DFT results

[r2SCAN+rVV10] monoclinic ordered Zr0.5Ti0.5Te2 (P2/m), -1.2% (100) biaxial strain (remark: doubtful: the average over energy may be far from the value at the Fermi level itself, and can even change the other way): average DOS within approximately ±0.2 eV of the Fermi level = 0.305 states/eV per atom
[PET-OMat-S (machine-learned potential)] trigonal SnZnS2 (P-3m1): GH = 17.56 GPa, isotropic Young's modulus in the Voigt–Reuss–Hill (VRH) scheme = 48.25 GPa, single-crystal elastic constant C11 = 93.46 GPa, single-crystal elastic constant C12 = 40.81 GPa, single-crystal elastic constant C13 = 42.07 GPa, single-crystal elastic constant C33 = 146.7 GPa
[TM] tetragonal Tl2SeCl4Br2 (I4/mmm), +1.5% (001) biaxial strain: theoretical minimum direct energy gap = 2.531 eV
[HSE] trigonal Sc3Cu3SeS5 (P31m): theoretical energy band gap = 1.9 eV
[GGA-PBEsol] PtP (R-3m), -4.5% biaxial strain in the (0001) plane, other dimensions held: average DOS within approximately ±0.2 eV of the Fermi level = 0.580 states/eV per atom, Fermi velocity averaged over the Fermi surface = 5.307 10⁵ m/s, energy relative to the unstrained structure = 94.15 meV/atom, average in-plane stress (tensile positive) = -22.72 GPa
[DFT-LDA] Ruddlesden-Popper Ba2SnO4 (I4/mmm), +2% uniaxial strain along [110]: harmonic mean of the directional hole effective masses = 1.682 mₑ, energy relative to the unstrained structure = 2.980 meV/atom, uniaxial stress σ (positive in tension) = 3.120 GPa, optical transition energy (median) = 7.973 eV
[r²SCAN] Ti2PtSiGe (Pmc21): cell length a = 3.828 angstrom, lattice constant b = 6.309 angstrom, unit cell dimension c = 6.297 angstrom, density = 8.550 g/cc, average nearest-neighbor distance = 2.471 angstrom
[PET-OMat-S (machine-learned potential)] trigonal MgHg3SSe3 (P3m1): compression modulus = 44 GPa
[HSE] BaMgO2 (P4/mmm): E_f = -2.0 eV/atom
[DFT-LDA] tetragonal Ba5Hf4Te13 (I4/mmm): average DOS within approximately ±0.4 eV of the Fermi level = 0.200 states/eV per atom
[PET-OMat-S+D3(BJ) (machine-learned potential)] trigonal Al5InSb2As4 (P3m1): volume = 26 Å3/atom
[r²SCAN] Mg2Cu3Si-type Mn2Co3Ge, -1.5% (11-20) biaxial strain, out-of-plane dimension fixed: net magnetic moment μ = 2.1 Bohr magnetons per atom
[r2SCAN+D3(BJ)] tetragonal V5Se2 (I4/mmm): cell length a = 3.108 angstrom, unit cell dimension c = 21.96 angstrom, density = 6.458 g/cc, average nearest-neighbor distance = 2.546 angstrom, shortest Se–neighbor distance in the first coordination shell = 2.497 angstrom, longest Se–X distance (X = first-shell neighbor) = 2.628 angstrom
[BLYP] tetragonal CsCdCl2Br (P4/mmm): theoretical energy band gap = 0.9 eV
[HSE] monoclinic BaCa4Te3Se2 (Cm), +2.4% (010) biaxial strain, out-of-plane dimension fixed: theoretical minimum direct energy gap = 2.808 eV, harmonic mean of the directional hole effective masses = 0.398 mₑ, energy relative to the unstrained structure = 10.30 meV/atom, average in-plane stress (tensile positive) = 2.033 GPa
[r2SCAN+rVV10] CrAs2Se6 (R3), +2.4% biaxial strain in the (0001) plane: theoretical energy band gap = 0.0 eV
[rSCAN] tetragonal Y2CoCu (P4/mmm) (remark: not the ground state): average DOS within approximately ±0.2 eV of the Fermi level = 0.635 states/eV per atom, Fermi velocity averaged over the Fermi surface = 5.094 10⁵ m/s, spin polarization around the Fermi energy = 10.39 %, maximum site-projected spin moment = 1.452 Bohr magnetons
[r²SCAN] orthorhombic Al6N3P2As (Pmm2), at 4 gigapascals: longest Al–X distance (X = first-shell neighbor) = 2.361 angstrom, relative volume change = -3.165 %
[r²SCAN] orthorhombic Cd4Mg4Se7Te (Pmm2) (remark: doubtful: it includes the strain energy of another functional's geometry): E_f = -1.1 eV/atom
[GGA-PBEsol] orthorhombic Pd3Cu4 (Immm): average DOS within approximately ±0.2 eV of the Fermi level = 0.427 states/eV per atom
[N12-SX] orthorhombic ordered SrS0.2Se0.8 (Immm), with the lattice vectors of Ba5SSe4: theoretical minimum direct energy gap = 3.310 eV
[r2SCAN+rVV10] monoclinic Si4H8N2S2 (C2/c), -3% (100) biaxial strain, out-of-plane dimension fixed: me* = 1.38 mₑ
[HSE] cubic NiGe (F-43m): theoretical energy band gap = 0.0 eV
[GGA-PBEsol] tetragonal LaFeSi (P4/nmm), -1.5% (100) biaxial strain: volume = 19 Å3/atom
[MACE-MPA-0 (machine-learned potential)] monoclinic MnTiVO4 (Cm), +0.8% (010) biaxial strain: energy relative to the unstrained structure = 1.102 meV/atom, average in-plane stress (tensile positive) = 1.923 GPa
[GGA-PBEsol] tetragonal Nb3Fe (P4/mmm): average DOS within approximately ±0.2 eV of the Fermi level = 0.749 states/eV per atom, Fermi velocity averaged over the Fermi surface = 4.387 10⁵ m/s, spin polarization around the Fermi energy = 17.42 %, maximum site-projected spin moment = 0.601 Bohr magnetons
[BEEF-vdW] rhombohedral CaYSeS (R3m): average DOS within approximately ±0.2 eV of the Fermi level = 0.380 states/eV per atom, Fermi velocity averaged over the Fermi surface = 5.739 10⁵ m/s
[MACE-MPA-0 (machine-learned potential)] orthorhombic ordered Cd0.5Hg0.5S (Pmc21): E − E(Pna21 ordering) = 0.438 meV/atom
[HSE06+D3(BJ)] C10H4F3NO2S (P21/c), at 2 GPa: theoretical energy band gap = 3.8 eV
[GGA-PBEsol] orthorhombic SnHg3S4 (Pmm2): E_f = -0.2 eV/atom
[r²SCAN] MgZn6S6Se (R3m), +2% biaxial strain in the (0001) plane: harmonic mean of the directional hole effective masses = 0.486 mₑ, energy relative to the unstrained structure = 7.146 meV/atom, average in-plane stress (tensile positive) = 2.834 GPa
[HSE] ZnGa2S2TeSe (P1): E_f = -0.7 eV/atom